At the rev-vdW-DF2 level, the oxygen atom adsorbed on the Co/Si termination of CoSi2(110) (O coverage 4.9 atoms/nm² (4 per cell), most weakly bound adatom at its most stable site, the rest staying adsorbed) shows a vertical position of O above the clean surface's outermost atoms of 1.06 Å, a r(O–nearest Si) of 1.70 Å and a r(O···O) to the closest other O in the layer of 3.78 Å.